According to r²SCAN+rVV10, Hg2GaTe3I [Cm] has a bulk modulus B0 of 23 GPa.
At the r²SCAN level, Si11As7 [P2/m] shows a bulk modulus B0 of 23 GPa.